Computed values

r2SCAN+rVV10 gives a surface O atom (bonded to Ga and In, and to In of the adsorbate; 0.2 Å below the adsorbate-free surface's top heavy atom) beside intact adsorbed InCl3 on bare amorphous InGaZnO₄ substrate (surface coverage 0.86 nm⁻²) (remark: one small patch, and a learned potential made the glass) a bond length O-Ga of 1.81 Å, a bond length O-In of 2.08 Å and a bond length O-In (to the adsorbate) of 2.11 Å.